crystal & space group & case & functional & remark & electron work function [eV] \\
\hline
CoGe & Pnma & (001) surface plane, 12.1 Å thick film & PBEsol & - & 4.58 \\
Lu2Cu2In & P4/mbm & (100) surface, 10.9 Å film & PBEsol & - & 3.43 \\
TiCu₃ & P6₃/mmc & (101̄0) surface plane, 9.2 Å thick film & HSE06 & - & 4.00 \\
NiAu2Zn3 & - & (101) film, about 9 Å thick (on the ordered crystal's own axes), with Pt for the outermost Au & HSE06 & doubtful & 4.57 \\